HgCs2ClBr3 (#71) was studied in HISS+SOC, where its computed energy band gap equals 2.7 eV.

Within HSE12s, a sheet of TiS2I2 (C2/m) (3 layers) is found to have a computed energy band gap of 1.7 eV.